Calculated properties

| formula | symmetry | system | theory | remark | result |
|---|---|---|---|---|---|
| lone In adatom on the bare (001) facet of tetragonal W2N (isotypic with β-Mo2N) | - | - | RPBE | the same calculation in r2SCAN+rVV10 missed its lab check on metal adatoms; the surface is metastable, as it has a lower form | energy change on adsorbing an isolated atom on the surface (negative if bound) -2.499 eV |
| Hf substituting for one Nb atom at a depth of 0.7 Å in Si-terminated NbSi2(10-12) | - | - | rev-vdW-DF2 | - | d_min(Hf–Nb) 3.24 Å |
| 4H-SiC | No. 186 | B_C-Cl_C associate, 4H polytype, charge -2, C1 symmetry, local vibrational mode: the only one, mainly a stretch of Si-B | HSE06 at r2SCAN's lattice | may lie within the host's longitudinal optical band | harmonic wavenumber 975 cm-1 |
| amorphous In-Zn-O with In:Zn = 2:1 | - | In atom (bonded to 5 O; 3.66 Å from the defect) at an O vacancy (charge +2; the missing O was bonded to 3 In; nearest metals In at 2.0 Å, In at 2.5 Å, In at 3.4 Å, In at 3.5 Å and In at 3.7 Å) | HSE06 on r2SCAN geometries | such values missed their lab check, which had only other elements; a learned potential made the glass | ¹¹⁵In quadrupolar coupling constant C_Q -234 MHz |
| Mo(110) at a terrace loading of 0.9 I/nm² | - | etch step *MoI + *I → MoI2(g) (the Mo is an adatom, and takes I from the terrace), 1.12 nm² surface cell | r2SCAN+rVV10 | - | Mo-I separation at the saddle point (bond formed in the reaction) 3.15 Å; lower bound on ν‡, the imaginary frequency at the saddle point 56 cm-1 |
| reaction Si2H6* → 2 SiH3* on Co/Si-terminated CoSi(100) precovered with 1.3 iPr-amd per nm² | - | 1.56 nm² cell, iPr-amd: N,N'-diisopropylacetamidinate | optB88-vdW//rev-vdW-DF2 | the same calculation in rev-vdW-DF2 missed its lab check on clean surfaces' barriers; the barrier may be too high, as the path starts above the reactants' lowest state | reverse activation barrier from the separately adsorbed products 1.62 eV; apparent activation energy relative to the gas-phase reactant -0.93 eV |
| reaction of Si(OCH3)4 with CH3CH2OH to form Si(OCH2CH3)(OCH3)3 and CH3OH in the gas phase | - | - | ωB97M-V//ωB97X-D3(BJ) | this method missed its lab check on activation energies | enthalpy barrier at 298 K with respect to the free reactants on the singlet potential energy surface 77.8 kJ mol⁻¹ |
| SiH2Cl2* → SiH2Cl* + Cl* on I-precovered, Si-terminated TaSi2(10-12) (6.5 I/nm²) | - | surface cell area 1.53 nm² | r2SCAN+rVV10//rev-vdW-DF2 | the same calculation in rev-vdW-DF2 missed its lab check on clean surfaces' barriers; the surface itself rearranges; an adsorbed state may be short-lived; the layer rearranges into a higher form than its reference, and a lower one may exist; the search may have missed a lower arrangement of the layer | reverse activation barrier from the separately adsorbed products 0.87 eV |
| HCl-treated α-cristobalite SiO2(101), 4.9 single silanols and 2.5 added HCl per nm² | - | one impact of a neutral 25 eV Ar atom, incident along the normal, on a line that passes 1.64 Å from O 0.3 Å below the top and 1.97 Å from H at the top, slab at 0 K, depths below the host's highest atom, negative above it | r2SCAN molecular dynamics | the total energy wasn't well conserved; one trajectory, not a mean | projectile kinetic energy at 1.2 fs 25.01 eV; projectile kinetic energy at 7.1 fs 24.98 eV; projectile kinetic energy at 13 fs 24.92 eV; projectile kinetic energy at 18.9 fs 24.82 eV; projectile kinetic energy at 24.9 fs 24.33 eV; projectile kinetic energy at 30.8 fs 22.62 eV |
| pristine iridium (111) substrate | - | surface Ir atom (bonded to 9 Ir, and to W of the adsorbate; 0.1 Å above the adsorbate-free surface's top heavy atom) beside intact adsorbed W(NtBu)2(NMe2)2, θ = 0.63 nm⁻² | r2SCAN on r2SCAN+rVV10 geometries | - | Ir Bader charge (ground state) -0.33 e; QTAIM charge of Ir in the presence of the core hole, including the hole's charge -0.46 e |
| (-111) facet of monoclinic HfO2 hydroxylated to 2.3 terminal and 2.3 bridging OH sites per nm² | - | band of the antisymmetric C-H stretch of CH3 bonded to In (4 modes per cell) at the reacting site after the step O-H* + InMe3 → O-InMe2* + CH4, cell area 1.3 nm² | r2SCAN+rVV10 | not checked against measurements; noisy force constants; the product may have lower forms | IR intensity per cell with the field normal to the surface 14 km/mol |
| gaseous TeH(NEtMe) | - | name: (ethylmethylamido)hydridotellurium | G0W0@ωB97X-D3(BJ)//ωB97X-D3(BJ) | not checked against measurements | ionization energy of occupied level 2, counted from the highest, degenerate levels grouped 8.9 eV; ionization energy of occupied level 3, counted from the highest, degenerate levels grouped 11.0 eV; ionization energy of occupied level 4, counted from the highest, degenerate levels grouped 12.7 eV; ionization energy of occupied level 5, counted from the highest, degenerate levels grouped 12.7 eV; ionization energy of occupied level 6, counted from the highest, degenerate levels grouped 12.8 eV; ionization energy of occupied level 7, counted from the highest, degenerate levels grouped 13.6 eV |
| a regular Ge-Ge bond with added NH near the interface of nitrided GeO2 on Ge(001) | - | 1.1 Å into the Ge from interface 2 | r²SCAN | one site in one model; one charge is only metastable; a lower structure may be missing; the defect moves or rebonds away from this site; its rebonding leaves an atom further out short of a bond; the same calculation in HSE06 missed its lab check | Fermi energy relative to the Ge VBM at which charge states +2 and 0 are equally stable -0.54 eV |
| Ta4N3 | No. 139 | interstitial In diffusion, NaCl-derived structure with ordered structural vacancies | r²SCAN | - | indium Bader net charge in the minimum-energy state -0.69 e; magnetic moment of the indium atom in the minimum-energy configuration 0 μ_B; relaxation volume Ω_rel of the lowest-energy state 21.1 Å³; closest In-Ta contact in the lowest-energy structure 2.48 Å; closest In-N contact in the lowest-energy structure 3.00 Å |
| Si diffusion in bulk hcp Ru | - | - | RPBE | the same calculation in r2SCAN missed its lab check | migration energy of the Si–vacancy pair on Ru sites 1.64 eV |
| one V atom on a free-standing GaSe monolayer missing one Se atom from its upper face | - | - | RPBE on r2SCAN+rVV10 geometries | the same calculation in r2SCAN+rVV10 missed its lab check | adsorption energy at the most stable site, relative to the isolated atom (positive = bound) 4.03 eV; penetration transition-state energy vs. free atom -1.48 eV; most favourable site energy, adatom on the perfect sheet taken as zero -3.20 eV; energy of the penetration transition state referenced to the adatom on the pristine sheet -0.65 eV |